GaAg2SrS4 [I-42m] by WC => density of states within about 0.2 eV of the Fermi level 0.352 states/eV per atom
β-WB [Cmcm] by DFT (LDA) => density of states within about 0.2 eV of the Fermi level 0.398 states/eV per atom, mean Fermi velocity 6.644 10⁵ m/s